tetragonal TaFePt2 in I4/mmm, No. 139 | r²SCAN | D_calc 17.49 g/cm3 | cohesive energy (E_coh) 6.61 eV atom⁻¹ | total DOS at the Fermi energy 0.405 per eV per atom
triclinic Li10MnFe6(AsO4)(PO4)7 in P1, No. 1 | r2SCAN+U | D_calc 3.53 g/cm3 | energy relative to competing phases 22 meV atom⁻¹
cubic Al4SiC2 in Fd-3m, No. 227 | r²SCAN | D_calc 2.73 g/cm3 | energy relative to competing phases 87 meV atom⁻¹ | cohesive energy (E_coh) 4.97 eV atom⁻¹
SbB2O2F5 in P-1 | r2SCAN+rVV10 | D_calc 3.58 g/cm3 | energy relative to competing phases 23 meV atom⁻¹ | cohesive energy (E_coh) 5.21 eV atom⁻¹
AlP3O6N2 in C2 | r2SCAN+rVV10 | D_calc 2.69 g/cm3 | energy relative to competing phases 29 meV atom⁻¹ | cohesive energy (E_coh) 5.51 eV atom⁻¹
tetragonal ZrCoPd2 in P4/mmm, No. 123 | r²SCAN | D_calc 10.04 g/cm3 | energy relative to competing phases 80 meV atom⁻¹ | cohesive energy (E_coh) 5.21 eV atom⁻¹ | total DOS at the Fermi energy 0.27 per eV per atom
Hf2Ti3N4 in P-3m1 | r²SCAN | D_calc 8.96 g/cm3 | energy relative to competing phases 65 meV atom⁻¹ | cohesive energy (E_coh) 6.84 eV atom⁻¹ | total DOS at the Fermi energy 0.37 per eV per atom
orthorhombic MoFeSi in Ama2, No. 40 | r²SCAN | D_calc 8.08 g/cm3 | cohesive energy (E_coh) 5.32 eV atom⁻¹ | total DOS at the Fermi energy 0.557 per eV per atom
hexagonal germanium(IV) oxide | r²SCAN | D_calc 4.26 g/cm3 | cohesive energy (E_coh) 4.95 eV atom⁻¹; vs experiment: density = 4.228 g/cm³ (hexagonal, α-quartz type), cohesive energy = 4.9094 eV per atom (hexagonal, 0 K)
tetragonal Fe4Ni3PtSi16 in I4/mmm, No. 139 | r²SCAN | D_calc 5.52 g/cm3 | energy relative to competing phases 42 meV atom⁻¹ | cohesive energy (E_coh) 5.00 eV atom⁻¹ | total DOS at the Fermi energy 0.33 per eV per atom
tetragonal triniobium germanide in P42/n, No. 86, nonmagnetic calculation | r²SCAN | D_calc 8.34 g/cm3 | cohesive energy (E_coh) 6.17 eV atom⁻¹ | total DOS at the Fermi energy 0.602 per eV per atom; vs experiment: Nb3Ge (β-W type, Pm-3n): density = 8.47 g/cm³ (X-ray density)
tetragonal PtSi2O6 in I4/mmm, No. 139 | r²SCAN | D_calc 4.04 g/cm3 | energy relative to competing phases 292 meV atom⁻¹ | cohesive energy (E_coh) 5.49 eV atom⁻¹ | total DOS at the Fermi energy 0.14 per eV per atom
orthorhombic Co4Rh3Pt in Fmm2, No. 42 | r²SCAN | D_calc 12.02 g/cm3 | energy relative to competing phases 46 meV atom⁻¹ | cohesive energy (E_coh) 5.13 eV atom⁻¹ | total DOS at the Fermi energy 0.78 per eV per atom
monoclinic silicon diphosphate in C2/c, No. 15 | r²SCAN | D_calc 3.21 g/cm3 | energy relative to competing phases 38 meV atom⁻¹ | cohesive energy (E_coh) 5.60 eV atom⁻¹; vs experiment: SiP2O7 (AIII, monoclinic, P21/c): density = 3.046 g/cm³ (single crystal, X-ray density, X-ray diffraction)
orthorhombic CoFeVO5 in Cmc21, No. 36 | r2SCAN+U | D_calc 3.99 g/cm3 | energy relative to competing phases 38 meV atom⁻¹
CoSc2Se4 in Fd-3m | r2SCAN+rVV10 | D_calc 4.75 g/cm3 | cohesive energy (E_coh) 4.92 eV atom⁻¹